- wurtzstannite copper zinc tin sulphide, I_{S} defect (site 3 of 3), substituted fraction x = 1/16: r2SCAN theoretical widest gap in the density of states around E_F 0.368 eV, theoretical HOMO-LUMO gap 0.000 eV
- zinc-blende BeS (F-43m), Te substituting for Be, 1 in 27: HSE06 theoretical widest gap in the density of states around E_F 1.585 eV, theoretical HOMO-LUMO gap 1.585 eV; vs lab value: undoped BeS (F-43m): band gap 5.5 eV